tetragonal Ge2W(100) surface (space group I4/mmm), 6.6 Å film
functional: r2SCAN
DOS near E_F (about ±0.2 eV): 0.726 states/eV per atom

tetragonal BFe2(101) surface (space group I4/mcm), 8.0 Å film
functional: PBEsol
DOS near E_F (about ±0.2 eV): 0.802 states/eV per atom
degree of spin polarisation around E_F: -28.41 %
maximum atom-resolved spin moment: 2.442 μB

monoclinic Ge2NiRu(100) surface (space group P21), 14.3 Å film
functional: PBE
DOS near E_F (about ±0.2 eV): 0.468 states/eV per atom

eta2-AlCu (space group C2/m), (100) surface, 18.7 Å film
functional: r2SCAN
DOS near E_F (about ±0.2 eV): 0.232 states/eV per atom

orthorhombic SiTi(010) surface (space group Cmmm), 4.2 Å film
functional: WC
DOS near E_F (about ±0.2 eV): 0.532 states/eV per atom

B2 HfRu(110) surface (space group Pm-3m), 13.6 Å film
functional: PBEsol
DOS near E_F (about ±0.2 eV): 0.536 states/eV per atom

orthorhombic Al3Cu2In (space group Fmm2)
functional: PW91
DOS near E_F (about ±0.2 eV): 0.358 states/eV per atom

1T-S2Ta, ultrathin sheet, 3 layers
functional: PBE+D3(BJ)
DOS near E_F (about ±0.2 eV): 0.483 states/eV per atom

Ni, thin (0001)-oriented layer, about 12 Å thick
functional: r2SCAN
DOS near E_F (about ±0.2 eV): 1.445 states/eV per atom
degree of spin polarisation around E_F: -79.97 %
maximum atom-resolved spin moment: 0.812 μB

tetragonal NiRuSi4(101) surface (space group P4/mmm), 6.4 Å film
functional: PBEsol
DOS near E_F (about ±0.2 eV): 0.419 states/eV per atom

CrB-type CaSi (space group Cmcm), (001) surface, 9.7 Å film
functional: PBE
remark: doubtful
DOS near E_F (about ±0.2 eV): 0.260 states/eV per atom

CuO (space group P63mc), (10-10) surface, 10.6 Å film
functional: PBEsol
DOS near E_F (about ±0.2 eV): 1.068 states/eV per atom

AlBMo MAB phase(001) surface, 4.6 Å film
functional: PBEsol
DOS near E_F (about ±0.2 eV): 0.666 states/eV per atom

Hf2TiSe6 (space group C2/m), sheet, 2 layers
functional: PBE+D3(BJ)
remark: doubtful
DOS near E_F (about ±0.2 eV): 0.128 states/eV per atom

delta-NW(11-20) surface (space group P-6m2), 8.5 Å film
functional: r2SCAN
DOS near E_F (about ±0.2 eV): 0.461 states/eV per atom

orthorhombic HfN2Ti(010) surface (space group Pmmn), 6.6 Å film
functional: PBE
DOS near E_F (about ±0.2 eV): 0.390 states/eV per atom